Simulation summary

BiAs2Te3 [P-3m1] | r²SCAN+D3(BJ) | average volume per atom: 28.9 Å³ per atom
ZrSn2S4Se2 [No. 8] | LAK | electron effective mass m*: 0.79 m_0
Ir2CoPt [No. 99], all spins aligned parallel | rVV10 | electronic density of states near the Fermi level (within about 0.4 eV): 1.269 states/eV per atom | spin polarization P close to the Fermi level: -15.54 % | largest atomic spin magnetic moment: 1.581 μB
La2LiAuIn4 [No. 38] | GGA-PBEsol | electronic density of states near the Fermi level (within about 0.2 eV): 0.499 states/eV per atom
ordered Al0.5Ga0.5Te [No. 8], ε_biax = -1.5% in the (001) plane | TM | calculated direct gap E_g,dir: 1.626 eV
Nb2FeIr [P4/mmm] | r²SCAN | electronic density of states near the Fermi level (within about 0.2 eV): 0.943 states/eV per atom | mean Fermi speed: 4.194 10⁵ m/s | spin polarization P close to the Fermi level: -18.74 % | largest atomic spin magnetic moment: 2.664 μB
MgCdSn2O4 [Cmmm], on the lattice of MgCdZn2O4 | r²SCAN | calculated band gap E_g: 0.00 eV
Ca2IrGaO6 [No. 12], ε_biax = +1.5% in the (010) plane | GAM | net magnetization: 0.20 μ_B/atom
Si9C7 [P3m1], at 4 GPa | GFN1-xTB (tight binding) | electronic density of states near the Fermi level (within about 0.4 eV): 0.172 states/eV per atom
SrHfGe2O6 [No. 216], lattice fixed to that of SrHfPb2O6 | PBE0 | calculated band gap E_g: 3.87 eV
SrCa4Mg [P4/mmm] | PBEsol+SOC | electronic density of states near the Fermi level (within about 0.2 eV): 1.156 states/eV per atom
Ti4AlSn [P-6m2] | GGA-PBEsol | calculated band gap E_g: 0.00 eV
Ca6Zn2N [No. 225] | AM05 (remark: doubtful) | electronic density of states near the Fermi level (within about 0.2 eV): 0.853 states/eV per atom
Ag2P2Se7 [No. 12] | GGA-PBEsol | formation energy: 0.15 eV/atom
Zr2PtNiSi4 [Pm], +1.5% biaxial strain in the (100) plane | r²SCAN | maximum distance from Ni to its first-shell neighbors: 2.520 Å | out-of-plane strain normal to (100): -1.355 %
Ni3Co3Ga2 [No. 47], ε_biax = +1.2% in the (001) plane | PBEsol+DMFT | calculated band gap E_g: 0.00 eV